{"formula": "InGaZnO₄", "sg": "P2/m", "case": "indium-site vacancy paired with interstitial hydrogen (V_In–Hᵢ), cation-ordered structure, In site coordinated by 6 O, average distance 2.19 Å, total magnetic moment 2 μB for q = +2 and 1 μB for q = +1", "xc": "HISS", "remark": "the same atoms are lower as another defect; one vibration describes it poorly; from an extrapolated curve; such values missed their lab check", "Huang–Rhys factor in charge state +2, starting from the geometry of charge state +1": 110}